formula & space group & system & lab value & method & remark & result \\
\hline
trigonal YHBrI & P$\bar{3}$m1 & atomically thin sheet, N = 2 layers & - & HISS+SOC & - & calculated minimum direct band gap 4.461 eV; hole effective mass (harmonic mean over directions) 0.797 mₑ \\
orthorhombic BaSrSi & Pnma & (100)-oriented surface, thickness t = 4.2 Å & - & PBEsol & - & calculated minimum direct band gap 0.215 eV \\
tetragonal Cs$_2$TlVSe$_4$ & I$\bar{4}$2m & - & - & LDA & - & calculated minimum direct band gap 1.507 eV \\
CsHg$_2$GaSe$_4$ & - & film with its surfaces parallel to the (001) planes, thickness: approx. 9 Å, indexing: ordered cell, substitution: Cd for outermost Hg & - & HISS & - & calculated minimum direct band gap 3.008 eV \\
BaMg2As2 & I4/mmm & - & - & LAK & - & calculated minimum direct band gap 1.395 eV \\
rhombohedral Pb$_2$Sn$_2$SeTe$_3$ & R$\bar{3}$m & (10$\bar{1}$0)-oriented surface, thickness t = 3.8 Å & - & HSE06 & doubtful: the gap is so narrow that the bands may be crossed or inverted & calculated minimum direct band gap 0.364 eV \\
CdCu$_{2}$GeSSe$_{3}$(010) & #8 & slab thickness = 8.0 Å & - & HSE06 & - & calculated minimum direct band gap 1.974 eV \\
triclinic Cs$_2$PbO$_2$ & P$\bar{1}$ & - & - & HISS+SOC & - & calculated minimum direct band gap 2.985 eV \\
monoclinic PoHgSe$_2$ & C2/m & atomically thin sheet, N = 4 layers & - & revTPSS & - & calculated minimum direct band gap 0.694 eV \\
rhombohedral magnesium orthovanadate (Mg$_3$V$_2$O$_8$) & R$\bar{3}$m & - & Mg3V2O8 (Cmce): optical gap 3.85 eV (fundamental absorption boundary, optical absorption) & PBEsol & - & calculated minimum direct band gap 3.378 eV \\
CsAg3Se2 & C2/m & - & - & GW (G0W0 from r2SCAN) & - & calculated minimum direct band gap 0.942 eV \\
Br$_3$CsMg & #194 & - & - & HISS & - & calculated minimum direct band gap 5.901 eV \\
tetragonal TlCuSe & P4/nmm & - & - & HSE06 & - & calculated minimum direct band gap 1.544 eV \\
orthorhombic CdHg$_4$SSe$_4$ & Imm2 & (010)-oriented surface, thickness t = 6.5 Å & - & HSE12s & - & calculated minimum direct band gap 1.386 eV \\
orthorhombic Sc$_2$InN$_3$ & Pmmn & - & - & WC & - & calculated minimum direct band gap 0.916 eV \\
orthorhombic lead dioxide (PbO$_2$) & Pnnm & (100)-oriented surface, thickness t = 12.5 Å & - & HSEsol+SOC & - & calculated minimum direct band gap 1.144 eV \\
antifluorite Mg2Ge & Fm-3m & (110) surface, 9.0 Å film & bulk Mg2Ge (Fm-3m): smallest direct gap 1.64 eV & HSE06 & - & calculated minimum direct band gap 0.766 eV \\
monoclinic Ga$_3$AlSeTe$_5$ & Cm & (010)-oriented surface, thickness t = 6.2 Å & - & HSE06 & - & calculated minimum direct band gap 1.991 eV \\
orthorhombic Ba$_2$CaS$_3$ & Immm & (100)-oriented surface, thickness t = 4.3 Å & - & HSE06 & - & calculated minimum direct band gap 3.127 eV \\
tetragonal ordered Ga$_{0.2}$Al$_{0.8}$N & I$\bar{4}$ & - & - & HSEsol & - & calculated minimum direct band gap 4.872 eV \\
monoclinic Sn$_2$Si$_5$ & C2/m & (001)-oriented surface, film thickness: 9.2 Å, termination: H & - & HSE06 & - & calculated minimum direct band gap 1.378 eV; surface formation energy with respect to the bulk and H$_2$ molecules 0.349 J/m2 \\
tetragonal Cs$_2$PbF$_2$Cl$_2$ & I4/mmm & (100)-oriented surface, thickness t = 4.9 Å & - & MS-B86bl & - & calculated minimum direct band gap 4.669 eV \\
orthorhombic silver thioarsenate (Ag$_3$AsS$_4$) & Pmn2$_1$ & (100)-oriented surface, thickness t = 7.7 Å & - & HSE06 & - & calculated minimum direct band gap 2.679 eV \\
rutile-type calcium chloride & - & (101)-oriented surface, thickness t = 6.9 Å & bulk CaCl2 (Pnnm): band gap 10.5 eV (single crystal, XPS and quantum yield) & PBEsol & - & calculated minimum direct band gap 5.095 eV \\